First-principles data

[r²SCAN] La2Ni3As in Fmmm: L* value = 79, CIELAB a* = 1, CIE b* = 4, CIELAB chroma = 5
[r²SCAN] ScNi8 in I4/mmm: L* value = 82, CIELAB a* = -1, CIE b* = 3, CIELAB chroma = 3
[r²SCAN] La2RuPt3Ge4 in P-4m2: L* value = 76, CIELAB a* = 1, CIE b* = 2, CIELAB chroma = 2
[r²SCAN] Zr2PdN in Cmcm: L* value = 78, CIELAB a* = 0.00, CIE b* = 7, CIELAB chroma = 7
[r²SCAN] HfRuPtAl in I-4m2: L* value = 75, CIELAB a* = 2, CIE b* = 4, CIELAB chroma = 4
[r²SCAN] Ag3Au2Zn8 in R-3m: L* value = 87, CIELAB a* = -1, CIE b* = 0.00, CIELAB chroma = 1
[r²SCAN] Mg2PdIn2 in I41/amd: L* value = 89, CIELAB a* = 1, CIE b* = 2, CIELAB chroma = 2
[r²SCAN] YbMgPd in Pnma: L* value = 85, CIELAB a* = 0.00, CIE b* = 5, CIELAB chroma = 5
[r²SCAN] Hf3Zn2 in P4/mmm: L* value = 78, CIELAB a* = 0.00, CIE b* = -1, CIELAB chroma = 1
[r²SCAN] MgIn6Ga2 in Immm: L* value = 94, CIELAB a* = 0.00, CIE b* = 0.00, CIELAB chroma = 0.00
[r²SCAN] MgRuIrSb in F-43m: L* value = 76, CIELAB a* = -5, CIE b* = 7, CIELAB chroma = 9
[r²SCAN] TaO (tantalum monoxide) in Pm-3m: L* value = 75, CIELAB a* = 6, CIE b* = -6, CIELAB chroma = 8
[r²SCAN] SmPtSi in I41md: L* value = 76, CIELAB a* = 0.00, CIE b* = 16, CIELAB chroma = 16
[r²SCAN] Ca3CuZn in C2/m: L* value = 88, CIELAB a* = 0.00, CIE b* = 13, CIELAB chroma = 13
[r²SCAN] InZrTe in P4/nmm: L* value = 69, CIELAB a* = 0.00, CIE b* = -5, CIELAB chroma = 5
[r²SCAN] Y7In3C2 in Cmmm: L* value = 76, CIELAB a* = 2, CIE b* = -2, CIELAB chroma = 3